DFT results

When chd(ads) → cyclo[CH$_2$CHCHCHCHCH](ads) + H(ads) on (CH$_3$)$_3$CN-precovered Mo(110) (2.9 (CH$_3$)$_3$CN per nm²) (1.75 nm² cell, chd: 1,3-cyclohexadiene) is calculated with optB88-vdW//rev-vdW-DF2 (remark: the same calculation in rev-vdW-DF2 missed its lab check on clean surfaces' barriers; the clean surface's cell may differ in width), the coverage-induced shift of the transition-state energy from its clean-surface value, both relative to the gas phase is 1.33 eV.